First-principles data

We ran DFT-r2SCAN on Fr2AmO2F4 (space group C2/m) and found that its formation energy per atom is -2.83 eV atom⁻¹.